Computed values

With HSE06 hybrid DFT, we obtain for the neutral V_O defect (site 1 of 6) in Al4GeSiO10 in Amm2 (vs. pure elements, 48 atoms/cell) a defect formation enthalpy ΔHf of 6.10 eV.

With HSE06 hybrid DFT, we obtain for Y5ZrN6 in C2/m (remark: doubtful: it includes the strain energy of another functional's geometry) a heat of formation of -1.85 eV per atom.